Q: What does HSE06 give for the neutral point defect V<sub>Pd</sub> (8-fold site) in Sr<sub>2</sub>Pd<sub>3</sub>InSn<sub>4</sub> (P-4m2) (relative to the pure elements, supercell of 30 atoms) (remark: doubtful: it includes the strain energy of another functional's geometry)?
A: The defect formation enthalpy ΔH<sub>f</sub> is 1.62 eV.

Q: What does GAM give for the neutral point defect V<sub>Nb</sub> in Ti<sub>2</sub>NbGe<sub>2</sub> (P4/mbm) (40-atom simulation cell)?
A: The electronic density of states near the Fermi level (within about 0.4 eV) is 0.585 states/eV per atom.

Task: estimate the r2SCAN result for MnRu<sub>7</sub>Si<sub>4</sub> (Cm) (near pair).
Answer: electronic density of states near the Fermi level (within about 0.4 eV) 0.680 states/eV per atom, spin polarisation near the Fermi level -0.25 %, net μ<sub>spin</sub> per cell 5.758 Bohr magnetons and largest local spin magnetic moment μ<sub>spin</sub> 3.247 Bohr magnetons

Task: estimate the r2SCAN result for a (101) film of Ag2In (about 8 Å thick ({610} on the underlying cubic axes), with Sn for the outermost In).
Answer: work function φ 4.41 eV

Q: What does WC give for the neutral point defect N<sub>i</sub> in Hf<sub>3</sub>Zr<sub>3</sub>Ti<sub>2</sub>N<sub>8</sub> (Cm) (48-atom simulation cell)?
A: The electronic density of states near the Fermi level (within about 0.4 eV) is 0.331 states/eV per atom.

Task: estimate the rVV10 result for a sheet of InBiS (C2/m) (1 layer).
Answer: cleavage energy 0.42 J/m2

Q: What does OFR2 give for MgLaCuGa<sub>2</sub> (I-4m2)?
A: The electronic density of states near the Fermi level (within about 0.2 eV) is 0.453 states/eV per atom.

Q: What does r2SCAN give for ZrTiCo<sub>2</sub>Ni<sub>2</sub>Zn<sub>2</sub> (P-4m2) (remark: doubtful: the cell and its end members may not have kept one structure)?
A: The mixing enthalpy with respect to I-4m2 TiCoNiZn and I-4m2 ZrCoNiZn is 5.667 meV/atom.